First-principles data

rhombohedral Ba4N2HI (space group R-3m), +2.25% [0001] uniaxial strain by DFT-r2SCAN => volume 28 Å³/atom
tetragonal YCuIn3 (space group I4mm) by DFT-r2SCAN => energy of formation -0.4 eV/atom
HfTi2GeO8 (space group Imm2) by DD-r2SCANH => theoretical smallest direct gap 3.642 eV
FeNi5Te6 (space group R-3) by DFT-PBEsol => bulk modulus 114 GPa